First-principles data

Ti(NH3)Cl3 adsorbed on the N/Ti-terminated TiN(100) surface | rev-vdW-DF2 (remark: this method missed its lab check) | energy of formation from Ti(s), HCl(g), NH3(g) and H2(g) -7.17 eV